Crystal	Symmetry	Case	Method	Remark	Result
amorphous indium gallium oxide with an atomic In:Ga ratio of 2:1	-	Ga atom (bonded to 4 O; to 5 O without the defect; 2.47 Å from the defect) at interstitial H (charge -1; as H on metal; nearest metals In at 1.8 Å, Ga at 2.5 Å, Ga at 2.8 Å, Ga at 2.9 Å and Ga at 3.0 Å)	r2SCAN	not checked against measurements; a learned potential made the glass; usually not the lowest form at this charge; includes a lasting rearrangement of the glass; without the cell's charged background, about 0.2 eV higher per unit of positive charge; with the core hole its sign may differ	initial-state ΔBE(Ga 1s) vs. the Ga mean in the defect-free film 0.19 eV; initial-state Ga 1s core-level binding energy shift relative to the same atom in the defect-free structure 0.14 eV
RuO₄* on CsCl-structured RuSi(110), Ru/Si-terminated, precovered with 4.1 I nm⁻²	-	0.97 nm² of surface per periodic cell	rev-vdW-DF2	the surface itself rearranges; the layer rearranges into a higher form than its reference, and a lower one may exist	shortest Ru(adsorbate)–Ru(surface) bond length 2.37 Å; minimum bond length from adsorbed-species ruthenium to surface silicon 2.88 Å; minimum bond length from adsorbed-species oxygen to surface silicon 1.67 Å; minimum bond length from adsorbed-species oxygen to surface ruthenium 2.23 Å; longest Ru-O bond length in the adsorbate 2.10 Å
the gas-phase dissociative ionization e⁻ + Pt(vtms)(CO)2 → Pt(CO)2⁺ + SiMe3(vinyl) + 2 e⁻	-	vtms: vinyltrimethylsilane	PBE0-D3(BJ)//ωB97X-D3(BJ)	not checked against measurements	thermodynamic threshold (T = 0 K) 10.40 eV
amorphous indium gallium oxide with an atomic In:Ga ratio of 1:5	-	O atom (bonded to 1 In and 2 Ga; 3.45 Å from the defect) at an O vacancy (charge 0; the missing O was bonded to 1 In and 2 Ga; nearest metals Ga at 1.6 Å, Ga at 2.1 Å, In at 2.2 Å, Ga at 3.0 Å and Ga at 3.3 Å)	LAK on r2SCAN geometries	such values missed their lab check; a learned potential made the glass	¹⁷O quadrupole coupling C_Q (eQV_zz/h) 5.17 MHz
the transition state of the gas-phase protolysis MoCp2Cl2 + N2H4 → Mo(NH2NH)CpCl2 + CpH	-	singlet path	ωB97X-D3(BJ)	-	distance between the H and C atoms of the bond being made 1.37 Å; Mayer bond index for the forming H-C bond 0.54
Mg/Ge co-doped zinc-blende GaN (4.17% Mg and 4.17% Ge, as fractions of cation sites)	-	zero pressure, one Ga₄₄Mg₂Ge₂N₄₈ SQS	r2SCAN+rVV10	not checked against measurements	relative energy (wurtzite phase = 0) 22.1 meV per formula unit
reaction Ni(tmeda)Cl2* + Al(CH3)2* → Ni(tmeda)Cl* + Al(CH3)2Cl* on Ni(111)	-	tmeda: tetramethylethylenediamine	r2SCAN+rVV10//rev-vdW-DF2	this method puts whole depositions too far uphill; a bond is so stretched that an adsorbate may be little more than its pieces; a pose with a barely broken bond is lower	reaction energy with each species adsorbed separately -0.90 eV
baddeleyite (ZrO₂)	-	platinum-for-zirconium substitution (PtZr), N↑ − N↓ equivalent to 0 μB at q = 0 and 1 μB at q = -1	HISS + one-dimensional multiphonon theory with HSE06 coupling	one charge is never the lowest (negative U); from an extrapolated curve; depends on where the coupling is taken; such values missed their lab check badly, and real capture can be far faster	σ_n (direct multiphonon, 300 K, q = 0) 1.1e-15 cm²
gas-phase formation of Ir(SiCl₃)(CO)₃ and HCl from IrCl(CO)₃ and SiHCl₃ by silylation	-	-	transition-state theory with Eckart tunneling on PW6B95-D3(BJ)//ωB97X-D3(BJ)	not checked against measurements	decadic logarithm of the reaction rate constant in cm³ per molecule per second at 100 °C in the high-pressure limit -22.9; decadic logarithm of the reaction rate constant in cm³ per molecule per second at 200 °C in the high-pressure limit -21.4; decadic logarithm of the reaction rate constant in cm³ per molecule per second at 300 °C in the high-pressure limit -20.4; decadic logarithm of the reaction rate constant in cm³ per molecule per second at 400 °C in the high-pressure limit -19.7
GaF₃ (011̄2) with one GaF₃ unit added	-	ligand transfer F* + Si(CH3)4 → CH3* + SiF(CH3)3, which hands CH3 to the added Ga atom (originally bonded to 6 F), simulation cell with a 2.01 nm² cross-section parallel to the surface	r2SCAN+rVV10	-	zero-point energy contribution to the adsorption energy prior to reaction 0.03 eV
pristine Ta-terminated θ-TaN (0001) surface	-	ordered monolayer of the thiol C6H6S (R-SH → RS* + ½ H2, R = phenyl), 3.36 molecules/nm², 1 per cell	optB88-vdW on rev-vdW-DF2 geometries	not checked against measurements; noisy by about 0.05 eV	surface work function prior to functionalisation 5.26 eV
AlN	-	beryllium–germanium defect pair (BeAl–GeAl), lowest formation energy configuration for each q	DD-r2SCAN	not checked against measurements	relaxation volume for q = +1, E_F at the VBM -1.3 Å3; trace of the relaxation volume tensor for q = +1, E_F at the CBM 5.7 Å3; linear strain dependence of the formation energy under in-plane biaxial tension on (001), defect charge +1, Fermi level pinned at the valence band edge 176 meV/%; rate of change of the formation energy with uniaxial-stress tensile strain along [100], q = +1, Fermi energy at the valence band edge, lowest value over orientations 60 meV/%; upper limit over orientations of the formation energy vs. tensile strain slope, uniaxial stress along [100], charge +1, Fermi energy at the valence band edge 66 meV/%
the reaction CH4* → CH3* + H* on Si-terminated tetragonal MoSi2(112) precovered with 6.5 CH3 per nm²	-	1.24 nm² cell	rev-vdW-DF2	not checked against measurements; the surface itself rearranges; the layer rearranges into a higher form than its reference, and a lower one may exist; an adsorbed state may be short-lived; the layer has a lower arrangement that the search missed; may include a further rebuilding of the surface	reaction energy with each species adsorbed separately 0.79 eV
reaction Ti(cyclo[CCHCHCHCHCH])(C6H6)* → Ti(C6H6)* + cyclo[CCHCHCHCHCH]* on Si-terminated TiSi(210) (axes b < c < a)	-	-	harmonic transition-state theory on RPBE//rev-vdW-DF2	the saddle has no imaginary mode on a rigid slab	log10 of the site-normalized backward rate constant in s⁻¹ at unit coverages, 300 °C 4.7
α-cristobalite SiO₂(101) slab bearing 4.9 single silanols (≡Si-OH) per square nanometer of surface	-	band of the symmetric C-H stretch of CH3 bonded to Si (3 modes per cell) at the reacting site before the step O-SiMe3* + SiCl4 → O-SiCl3* + SiMe3Cl (earlier: SiMe3(NMe2) binds at O-H and loses NMe2 as HNMe2), cell covering 1.6 square nanometres	rev-vdW-DF2	such values missed their lab check in r2SCAN+rVV10	intensity-weighted ⟨ν̃_harm⟩ 2931 cm^-1
theta-Al₂O₃	-	nitrogen-for-oxygen substitution (NO), O site in a shell of 3 Al, mean radius 1.79 Å, charge states +1 and 0 with net moments of 0 μB and 1 μB respectively	HISS + one-dimensional multiphonon theory with HSE06 coupling	a lower electronic state was found; near or past the s-wave limit, so it only shows fast capture; such values missed their lab check badly, and real capture can be far faster	hole trapping cross-section at 300 K, direct multiphonon mechanism, trap charge 0 before capture 2.7e-15 cm²
one magnesium atom on an unsupported 1H-MoTe₂ monolayer with a pair of tellurium vacancies stacked directly above one another in the two faces	-	at its energetically most favourable site	r2SCAN+rVV10	at its deepest site the atom has taken the place of one Mo, which it pushed off	magnitude of z relative to the sheet midplane 0.00 Å; Bader charge on the Mg atom 1.47 e; atomic moment of magnesium by Hirshfeld analysis 0.00 μ_B; net spin moment 0.0 μ_B; shortest Mg–Mo distance d_min 2.72 Å
intermediate of the gas-phase protolysis Pt(MeCp)(CH3)3 + HBr → Pt(MeCp)(CH3)2Br + CH4	-	singlet spin state, no reacting bonds other than Pt–C (old) and H–C (new)	PW6B95-D3(BJ)//ωB97X-D3(BJ)	not checked against measurements	ΔH(298 K) relative to separated reactants 78.4 kJ mol⁻¹
(2×2)-O/Ru(0001), 0.25 ML in hcp hollow sites	-	band of the symmetric N-C stretch of CH3 bonded to N (4 modes per cell) at the reacting site after the step Ti(NMe2)4 → Ti(NMe2)3* + NMe2*, cell covering 1.0 square nanometres	r2SCAN+rVV10	such values missed their lab check in r2SCAN+rVV10; the product may have lower forms	lowest harmonic normal-mode frequency within the band 924 cm^-1; harmonic vibrational frequency of the band's highest mode 969 cm^-1
Mg segregated to the coincidence interface between Cu(111) and Al-terminated wurtzite AlN(0001)	-	Γ = 1/0.72 atoms/nm², 13:9 interface supercell, twisted by 13.9°, AlN lattice strained -2.2% and -2.2%	RPBE	the same calculation in r2SCAN missed its lab check; an idealized interface, with no sites tried inside the AlN; the conductor would break within itself first	Rice-Wang ΔW_sep per solute, solute retained on the cleaved Cu surface (< 0 embrittling) -0.22 eV
NbSi₂	P6₂22, No. 180	cobalt diffusing by the vacancy mechanism, replacing silicon, with a silicon-site vacancy as its partner	optB86b-vdW on r2SCAN geometries	not checked against measurements; activation energies built on it missed their lab check	migration energy along [001] 0.72 eV; upper-bound activation energy for migration in three dimensions 1.05 eV; energy of the highest solute–vacancy exchange transition state above the lowest-energy solute–vacancy pair 0.71 eV
O vacancy decorated with 2 H atoms near the amorphous HfO₂/amorphous SiO₂ interface	-	a-SiO₂ side of interface 1, d = 0.8 Å	r2SCAN	one site in one model; this method missed its lab check	d(Si-H), q = +2 1.469 Å; harmonic ν(Si-H) at charge state +2 2299 cm^-1; anharmonic Si–H stretching frequency, charge state +2 2238 cm^-1; harmonic ω(Si-D) at charge state +2 1654 cm^-1; anharmonically corrected Si-D stretch wavenumber for charge state +2 1622 cm^-1
zinc-blende GaAs	F-43m	Ta on Ga's site, charge 0, spin 1, about Td symmetry, nucleus: Ga with 4 As at 2.45 Å, 8.03 Å from the atom with the most spin, mean of 12 alike	DD-PBE0 on HSE06 geometries	-	net unpaired spin inside the atomic Voronoi polyhedron 0.002 electrons
In₂O₃:Se (Ia-3, 6.25% of In sites, [Se] = 1.9×10²¹ cm⁻³)	-	periodically repeated neutral dopants, site with 6 O neighbors and point symmetry 1, r2SCAN lattice constants of the pristine host, no SOC	r2SCAN	not checked against measurements; another form is close in energy, and other methods may prefer it	penetration of the Fermi level into the conduction band of the impurity-free host with as many electrons in a uniform positive background 1.702 eV
a bilayer of GaSe-type Ga2SSe (Se-Ga-Ga-S from the bottom) on GaSe with its upper layer shifted 1/6 of the cell's long diagonal from AbbA AbbA stacking	-	sites lettered from the bottom, anions in capitals, strained to a common lattice, AbbA BccB is at 1/3	r2SCAN+rVV10	not checked against measurements	relative stacking energy (AbbA BccB set to zero) 39.16 meV per unit cell; van der Waals gap (distance between facing atomic planes) 3.680 Å; electrostatic potential offset between vacuum plateaus (top minus bottom) -224.8 mV
H at the Σ7 (321)[-111] symmetric tilt grain boundary in bcc W	-	one solute atom per 0.94 nm²	r2SCAN	only its sign was checked against measurements	Rice-Wang strengthening energy per solute atom (positive = strengthening, negative = embrittling), solute in its most stable site on either fracture surface -0.98 eV; change in ideal work of separation per area, solute in its most stable free-surface site on either side -0.17 J/m2
reaction SiH3CH3* → SiH2CH3* + H* on Si-terminated PtSi(011) (axes b < a < c) precovered with 3.8 CH2CHCH2 per nm²	-	1.58 nm² of surface per periodic cell	optB88-vdW//rev-vdW-DF2	not checked against measurements	reaction energy with each species adsorbed separately -0.63 eV
N on Ge's site with added H near the interface of pseudomorphic Si0.5Ge0.5 on Si(001)	-	at a depth of 3.1 Å in the Si₀.₅Ge₀.₅ from interface 1	r2SCAN	one site in one model; the passivant doesn't stay bonded at the defect; the same calculation in HSE06 missed its lab check	(0/-1) charge transition level above the VBM of Si₀.₅Ge₀.₅ 0.25 eV
N-vacancy–2H complex near the interface of an Al₂O₃ overlayer on Al₀.₂₅Ga₀.₇₅N(0001)	-	1.5 Å inside Al₀.₂₅Ga₀.₇₅N from interface 1, Al₂O₃/Al₀.₂₅Ga₀.₇₅N on the (0001) Ga face	HSE06	one site in one model; its depth differs with its charge	net magnetic moment (spin only) in charge state +2 1 μ_B; largest atomic Hirshfeld spin population, on Ga, charge state +2 0.24 μ_B
V_N carrying 2 extra F atoms near the Si₂N₂O/Si(001) heterointerface	-	0.2 Å from interface 1 on the Si side	TASK	one site in one model; shallow levels aren't counted	stable charge state at the Si VBM 1 e; thermodynamically stable charge state for E_F at the Si CBM -1 e
MoCl5 adsorbed on chlorinated rutile TiO2(110), with 2.6 terminal Cl and 2.6 bridging Cl per nm²	-	coverage 0.87 per nm², intact	r2SCAN+rVV10	-	E_def,surf 0.77 eV; adsorbate contribution to the deformation energy 0.82 eV; adsorbate-surface interaction energy E_int at the adsorbed geometry -2.68 eV; dispersion component of the adsorption energy from the nonlocal correlation functional -0.58 eV; change in zero-point energy upon adsorption 0.03 eV; highest adsorbate harmonic frequency 412 cm^-1
DEZ on clean GaP(110)	-	coverage 0.80 per nm², reacted: split into ZnC2H5 (on P) and C2H5 (on Ga), 1 Zn-C bond opened	r2SCAN+rVV10	this method missed its lab check; other products may be lower	E_ads for reactive adsorption from the gas phase (negative if exothermic) -1.80 eV